DFT results

| Crystal | Space group | System | Theory | Seebeck coefficient at 300 K (doping 1e+18 per cm³) [μV/K] | Seebeck coefficient at 300 K (doping 1e+19 per cm³) [μV/K] | Seebeck coefficient at 300 K (doping 1e+20 per cm³) [μV/K] |
|---|---|---|---|---|---|---|
| ordered AlSb0.5As0.5 | P-4m2, no. 115 | free carriers (electrons) | r²SCAN + SOC | -292 | -123 | -55 |